| Compound | Space group | Method | Result |
|---|---|---|---|
| triclinic Mn1 Na3 S6 Ti2 | P-1 | r2SCAN | ΔHf -1.48 eV atom⁻¹ |
| tetragonal Cu3 Ge1 O4 | I-42m | r²SCAN+U | closest Ge–O contact distance 1.76 Å; closest Cu–O contact distance 2.00 Å |